First-principles data

Task: estimate the r²SCAN result for Ca2Ag3ZnGa4 (P-4m2).
Answer: plasma frequency ω$_{p}$ 6.21 eV, root mean square (RMS) electron velocity on the Fermi surface 8.48 ×10⁵ m/s, figure of merit ρ$_{0λ}$ 11.1 ×10⁻¹⁶ Ω m², plasma frequency along the direction where it is lowest 5.48 eV, ħω_p (max) 6.54 eV and ρ × λ (best axis) 9.72 ×10⁻¹⁶ Ω m²

Q: What does r²SCAN give for Mg6AgGa (I4/mmm)?
A: The plasma frequency ω$_{p}$ is 6.93 eV, the root mean square (RMS) electron velocity on the Fermi surface is 10.5 ×10⁵ m/s, the figure of merit ρ$_{0λ}$ is 11.1 ×10⁻¹⁶ Ω m², the plasma frequency along the direction where it is lowest is 6.84 eV, the ħω_p (max) is 7.11 eV and the ρ × λ (best axis) is 10.7 ×10⁻¹⁶ Ω m².

Task: estimate the r²SCAN result for Pd$_{6}$TiSb (P4/mmm).
Answer: plasma frequency ω$_{p}$ 3.13 eV, root mean square (RMS) electron velocity on the Fermi surface 3.47 ×10⁵ m/s, figure of merit ρ$_{0λ}$ 19.2 ×10⁻¹⁶ Ω m², plasma frequency along the direction where it is lowest 2.46 eV, ħω_p (max) 3.42 eV and ρ × λ (best axis) 16.4 ×10⁻¹⁶ Ω m²

Q: What does r²SCAN give for GaZn$_{6}$Mn (Amm2)?
A: The plasma frequency ω$_{p}$ is 4.69 eV, the root mean square (RMS) electron velocity on the Fermi surface is 6.24 ×10⁵ m/s, the figure of merit ρ$_{0λ}$ is 15.3 ×10⁻¹⁶ Ω m², the plasma frequency along the direction where it is lowest is 4.25 eV, the ħω_p (max) is 5.02 eV and the ρ × λ (best axis) is 13.8 ×10⁻¹⁶ Ω m².